First-principles data

compound & space group & theory & net magnetic moment [μB per atom] \\
\hline
Y2Pt2O7 & Fd-3m, no. 227 & DFT (r2SCAN) & 0.0 \\
johachidolite (CaAlB3O7) & - & DFT (r2SCAN) & 0.0 \\
Hf2SiO6 & I41/a, no. 88 & DFT (r2SCAN) & 0.0 \\
InBO2 & Cmc21, no. 36 & r²SCAN+rVV10 & 0.0 \\
Rh3P2 & P-4m2, no. 115 & DFT (r2SCAN) & 0.0 \\
NaLaO2 (sodium lanthanum oxide) & R-3m, no. 166 & DFT (r2SCAN) & 0.0 \\
TiSnO3 & R-3c, no. 167 & DFT (r2SCAN) & 0.0 \\
TiTc4OsN2 & P-6m2, no. 187 & DFT (r2SCAN) & 0.0 \\